DFT results

At the r²SCAN level, SiGe7N16 (R-3) (remark: doubtful) shows a directional harmonic mean hole mass ⟨1/m_h*⟩⁻¹ of 0.517 m_e. According to r²SCAN, a neutral Ti-on-Rh antisite defect (TiRh) in Zn2Rh4TiGe (P4/mmm) (32-atom cell) has an average outward displacement of the defect's nearest neighbors of 0.050 Å and a maximum change in position of a host atom of 0.071 Å. According to r²SCAN, a substitutional Pb impurity at the Si site (PbSi) in Ir2CaSi (I41/amd) (1 in 8) has an electronic density of states near the Fermi level (within about 0.4 eV) of 0.431 states/eV per atom. According to PBEsol+DMFT, a sheet of MnS2O6F2 (P-3) (1 layer) has a computed electronic band gap of 6.12 eV. According to r²SCAN, PtPd8 (I4/mmm) has a unit-cell edge length a of 8.289 Å and a c-axis length of 3.917 Å. According to r²SCAN, a (110) film of RhMnTiHf (about 9 Å thick, with Re for the outermost Mn) (remark: doubtful: a missing or small moment may come from starting with too little spin, or none) has a WF of 4.56 eV. According to HSE06, the (010) surface of In2ScN3 (Immm) (11.6 Å film) has a computed electronic band gap of 1.60 eV. At the PBEsol level, Hg2MgS3 (Cmc21) shows a polycrystalline shear wave velocity of 1.652 km/s and a Debye temperature from elastic constants of 191.2 K. At the r²SCAN level, CdZnPt8Mg6 (Cmmm) shows a mean atomic volume of 15.5 Å3/atom. According to r²SCAN, a neutral Ta vacancy (next to 3 Hf, 4 Si and 8 Ta) in HfTa3Si2 (Fmm2) (36-atom cell) has an average outward displacement of the defect's nearest neighbors of -0.012 Å and a maximum change in position of a host atom of 0.267 Å. According to PBEsol, a substitutional Ta impurity at the Sr site (TaSr) in Pd3Sr2 (C2/c) (1 in 12) has a ΔE_sub of 2.80 eV. At the HSE06 level, a neutral vacancy on the W sublattice (VW) (site 1 of 2) in CoRu5W2 (Amm2) (32-atom cell, from the pure elements) (remark: doubtful: it includes the strain energy of another functional's geometry) shows a defect formation enthalpy ΔH_f of 4.15 eV. At the PBEsol level, the (110) surface of SnRu2Mn (Fm-3m) (4.3 Å film) (remark: not the ground state) shows an electronic density of states near the Fermi level (within about 0.2 eV) of 0.992 states/eV per atom and a highest spin magnetic moment among all atomic sites of 2.960 μ_B. At the HSE06 level, a neutral P-on-N antisite defect (PN) (site 5 of 7) in Al2Ga6N7P (P3m1) (48-atom cell, from the pure elements) (remark: doubtful: it includes the strain energy of another functional's geometry) shows a defect formation enthalpy ΔH_f of 2.07 eV. At the r²SCAN level, a substitutional Pt impurity at the Ti site (PtTi) in rhombohedral TiBaO3 (R3m) (1 in 9) shows a unit-cell edge length a of 5.673 Å, a c-axis length of 6.968 Å, a ⟨d_NN⟩ (dopant site, 6-fold coordination) of 2.038 Å and a relative change in mean atomic volume of -0.618 %. According to HSE06, the (010) surface of In2PdZr (Cmcm) (10.4 Å film) has a WF of 3.87 eV.